{"formula": "Mg5NiPdO8", "sg": "Immm", "xc": "HSE06", "magnetic moment [μB per atom]": 0.00}
{"formula": "Li3CoPt4", "sg": "I4/mmm, tetragonal", "xc": "r2SCAN", "magnetic moment [μB per atom]": 0.00}
{"formula": "Cs8PtAu6", "sg": "Fm-3m, cubic", "xc": "r2SCAN", "magnetic moment [μB per atom]": 0.00}
{"formula": "TlYNbO2", "sg": "P-3m1, trigonal", "xc": "r2SCAN", "remark": "the magnetic order is undecided", "magnetic moment [μB per atom]": 0.10}
{"formula": "Mg3Nb6O11", "sg": "P-3m1, trigonal", "xc": "r2SCAN", "magnetic moment [μB per atom]": 0.00}
{"formula": "AgInZrTe4", "sg": "C2", "xc": "r2SCAN+rVV10", "magnetic moment [μB per atom]": 0.00}
{"formula": "Bi2SnS5", "sg": "C2/m, monoclinic", "xc": "r2SCAN+rVV10", "magnetic moment [μB per atom]": 0.00}
{"formula": "MgAuAs", "sg": "Pnma", "xc": "r2SCAN+rVV10", "magnetic moment [μB per atom]": 0.00}
{"formula": "Li4IrO4", "sg": "I4/m, tetragonal", "xc": "r2SCANh", "magnetic moment [μB per atom]": 0.00}
{"formula": "Cs8Rb4TiPb5Sn3S4", "sg": "P1", "xc": "r2SCAN+rVV10", "magnetic moment [μB per atom]": 0.00}
{"formula": "LaNiSb", "sg": "F-43m, cubic", "xc": "HSEsol", "magnetic moment [μB per atom]": 0.00}
{"formula": "Na2AuInAs2", "sg": "P21/m, monoclinic", "xc": "r2SCAN+rVV10", "magnetic moment [μB per atom]": 0.00}
{"formula": "CdTe", "sg": "Pnnm, orthorhombic", "xc": "HSE06+D3", "magnetic moment [μB per atom]": 0.00}
{"formula": "LaCu2InO5", "sg": "Pc", "xc": "r2SCAN", "magnetic moment [μB per atom]": 0.00}
{"formula": "ordered Hg0.4Zn0.6Te", "sg": "C2, monoclinic", "xc": "r2SCAN+rVV10", "magnetic moment [μB per atom]": 0.00}
{"formula": "Ba2Sr2BeO5", "sg": "I-42m", "xc": "r2SCAN", "magnetic moment [μB per atom]": 0.00}
{"formula": "Rh3Te8", "sg": "P21/c, monoclinic", "xc": "r2SCAN", "magnetic moment [μB per atom]": 0.00}
{"formula": "Th3Ir2Ga2", "sg": "Immm, orthorhombic", "xc": "r2SCAN", "magnetic moment [μB per atom]": 0.00}
{"formula": "Gd2Ni2O5", "sg": "P-1, triclinic", "xc": "r2SCAN+U", "magnetic moment [μB per atom]": 0.00}
{"formula": "Mg3Sb2", "sg": "P42/nmc, tetragonal", "xc": "r2SCANh", "magnetic moment [μB per atom]": 0.00}
{"formula": "TiMoSi2", "sg": "P4/nmm, tetragonal", "xc": "r2SCAN", "magnetic moment [μB per atom]": 0.00}
{"formula": "LaHg2", "sg": "P6/mmm", "xc": "r2SCAN", "magnetic moment [μB per atom]": 0.08}
{"formula": "YRh2Pt4AuAl4", "sg": "I4/mmm, tetragonal", "xc": "r2SCAN", "magnetic moment [μB per atom]": 0.00}
{"formula": "TiPt2", "sg": "P21/m, monoclinic", "xc": "r2SCAN", "magnetic moment [μB per atom]": 0.00}